According to PBE0, a neutral vacant oxygen site (Va_O) (next to 1 Mg, 2 Sn and 1 Zn) in ZnSnMg2O4 (#6) (32-atom supercell) has a calculated widest gap near the Fermi level of 1.905 eV and a calculated gap between filled and empty levels of 1.905 eV.